Computed values

B3 magnesium sulphide, interstitial Li; r2SCAN with HSE06 band edges; transition level above valence band (+1/0): 4.43 eV; transition level below conduction band (+1/0): 0.10 eV
C (space group Fd-3m), Ga on C's site, in the growth that favours it most; r2SCAN with HSE06 band edges (remark: further charges may be stable); formation energy with Fermi level in mid gap: 7.34 eV
cubic ordered Mg0.75Zn0.25S (space group P-43m, #215), Zn-on-S antisite; r2SCAN with HSE06 band edges (remark: further charges may be stable); unpaired electrons (charge +4): 0.00; unpaired electrons (charge +2): 0.00; unpaired electrons (charge +1): 1; unpaired electrons (charge 0): 0.00; unpaired electrons (charge -1): 1
ε-AuSn2, dilute limit of Al doping; r²SCAN (remark: it replaces Sn; with a chemical potential of 0.0 eV for the replaced atom); heat of solution from its element: 0.00 eV
Mo0.062Al0.938N (space group P63mc, #186), random substitutional alloy; r²SCAN; mixing energy: 53.6 meV/atom; interaction parameter: 1.831 eV per shared site; density: 3.55 g/cm³; volume above Vegard's law: 0.9 %
β-trisilicon tetranitride, B-on-N substitution, 2c (1/3, 2/3, 0.25), at the chemical potentials most favorable to the defect; r2SCAN with HSE06 band edges; formation energy with Fermi level in mid gap: 2.97 eV
B1 calcium sulphide, F-on-S substitution; DD-RSH-CAM; transition level above valence band (+1/0): 4.18 eV; transition level below conduction band (+1/0): 0.05 eV
orthorhombic Mg2GeO4 (magnesium orthogermanate) (space group Imma, #74), Al-on-Ge substitution, growth conditions giving the lowest defect formation energy; r2SCAN with HSE06 band edges (remark: further charges may be stable); formation energy with Fermi level at valence band top (charge 0): 1.43 eV; formation energy with Fermi level at valence band top (charge -1): 3.22 eV
orthorhombic Pb6LaO7Br (space group Cmcm, #63); r2SCAN+rVV10; layer electron affinity: 1.94 eV; layer thickness between outermost nuclei: 7.49 Å; layer spacing in the crystal: 7.99 Å; shortest contact between layers: 3.80 Å
orthorhombic CH10AlFN2O6P2 (space group Cmcm, #63), C-site vacancy; r2SCAN+rVV10 with HSE06 band edges (remark: further charges may be stable); transition level above valence band (+2/0): 1.51 eV; transition level below conduction band (+2/0): 5.83 eV; transition level above valence band (0/-2): 5.89 eV; transition level below conduction band (0/-2): 1.45 eV
monoclinic strontium calcium hafnium oxide Sr3CaHf4O12 (space group Pm, #6), N-on-O substitution, 2c site (0.71, 0.29, 0.69); r2SCAN with HSE06 band edges (remark: further charges may be stable); emission width at 300 K (electron capture at charge 0): 0.68 eV
orthorhombic barium silver scandium sulfide BaAgScS3 (space group Pnma, #62), Zr-on-Sc substitution; r2SCAN with HSE06 band edges (remark: further charges may be stable); transition level above valence band (+1/0): 1.46 eV; transition level below conduction band (+1/0): 0.42 eV
tetragonal ordered Mg0.5Hg0.5Te (space group I-42d, #122), Te-on-Hg antisite; r2SCAN+rVV10 with HSE06 band edges (remark: further charges may be stable); unpaired electrons (charge +2): 0.00; unpaired electrons (charge +1): 1; unpaired electrons (charge 0): 0.00; unpaired electrons (charge -2): 0.00
triclinic ordered GeSe0.75S0.25 (space group P-1, #2), Eu-on-Ge substitution, most favourable growth environment for this defect, position 2i, (x, y, z) = (0.24, 0.87, 0.38); r2SCAN+rVV10 with HSE06 band edges; formation energy with Fermi level at valence band top (charge 0): 0.52 eV
orthorhombic Nb-Ir compound NbIr(0 0 1) (space group Pmma, #51), Ir-terminated, with 2 Nb beneath; r²SCAN; work function: 4.55 eV
orthorhombic Sr-Au-Zn compound Sr6Au2Zn (space group Fmmm, #69); r2SCAN+rVV10; exfoliation energy: 55.6 meV/Å²; exfoliation energy: 279 meV/atom; layer states at Fermi level: 0.98 per eV per atom; layer work function: 3.30 eV; layer thickness between outermost nuclei: 3.74 Å
PbSb2O6-type calcium metaantimonate (space group P-31m, #162), N-on-O substitution; r2SCAN with HSE06 band edges (remark: further charges may be stable); emission width at 300 K (hole capture at charge -1): 0.67 eV
β-NaFeO2-type magnesium tin nitride, Co-on-Sn substitution, host decomposition products as atomic reservoirs; r2SCAN with HSE06 band edges; formation energy with Fermi level at valence band top (charge +3): 1.59 eV; formation energy with Fermi level at valence band top (charge +2): 1.20 eV; formation energy with Fermi level at valence band top (charge +1): 1.35 eV; formation energy with Fermi level at valence band top (charge 0): 2.38 eV; formation energy with Fermi level at valence band top (charge -1): 4.16 eV; formation energy with Fermi level at valence band top (charge -2): 7.19 eV
hexagonal yttrium copper silicide YCuSi(0001) (space group P63/mmc, #194), terminated by a half-occupied layer of Y, with CuSi beneath; r²SCAN; surface energy: 1.72 J/m²
orthorhombic Te2SeO7 (space group Pmn21, #31), Mn-on-Te substitution; HSE; transition level above valence band (+1/0): 0.28 eV; transition level below conduction band (+1/0): 4.27 eV; transition level above valence band (0/-1): 1.37 eV; transition level below conduction band (0/-1): 3.18 eV; transition level above valence band (-1/-2): 3.32 eV; transition level below conduction band (-1/-2): 1.23 eV
tetragonal neodymium nickel arsenide NdNi2As2(1 0 3) (space group I4/mmm, #139), Ni-terminated, with As beneath; r²SCAN; outer atoms move out from slab middle (Ni): -0.44 Å
orthorhombic NiCr2O4 (nickel(II) chromite) (space group Ima2, #46); r2SCAN+U; magnetic moment: 0.00 μB per atom; vs experiment: NiCr2O4 (spinel, Fd-3m): saturation moment per atom 0.0457 μB
olivine-type Mg2SiS4 (space group Pnma, #62), Si-on-Mg antisite, 4a site, fractional coordinates 0, 0, 0, growth limit where the defect forms most readily; r2SCAN with HSE06 band edges; formation energy with Fermi level in mid gap: 1.84 eV
Na5Al3F14 (space group P4/mnc), (100) surface, ending in 2 Na over half a plane of F and 2 F, from the bulk band edges; HSE; ionization energy: 8.47 eV
tetragonal Fe-Pt compound Fe4Pt(1 0 0) (space group I4/m, #87), Fe-terminated, with Fe and Pt beneath; r²SCAN; surface energy: 2.23 J/m²
SrAl1.5Ga2.5O7 (space group C2/c, #15), random substitutional alloy; r²SCAN; mixing energy: 3.3 meV/atom; interaction parameter: 0.043 eV per shared site; density: 4.16 g/cm³; volume above Vegard's law: 0.0 %
monoclinic zirconium oxide (space group P21/c, #14), pair made of a La-on-Zr substitution and a Hf-on-Zr substitution; HSE (remark: the host may rearrange around Hf_Zr–La_Zr(+1)); transition level above valence band (+2/+1): 0.28 eV; transition level below conduction band (+2/+1): 4.93 eV; transition level above valence band (+1/0): 0.34 eV; transition level below conduction band (+1/0): 4.87 eV
Ba3Mn2O8 (space group R-3m), (01-12) surface, ending in O over Ba; r2SCAN+U; outer atoms move out from slab middle (O): 0.14 Å
orthorhombic strontium lutetium copper selenide SrLuCuSe3(1 3 0) (space group Cmcm, #63), Cu-terminated, with SrSe beneath; r²SCAN; tensile surface stress averaged over directions: 0.9 N/m
tetragonal cesium silver oxide CsAgO (space group I4/mmm, #139), F-on-O substitution; r2SCAN+rVV10 with HSE06 band edges; emission width at 300 K (hole capture at charge 0): 0.51 eV
monoclinic Ag2CdSiTeS3(1 1 0) (space group Cm, #8), terminated by a half-occupied layer of Cd, with Te beneath, from the bulk band edges; r²SCAN; ionization energy: 4.93 eV
inverse perovskite Ti3AlN; r²SCAN; volume: 13.9 Å³ per atom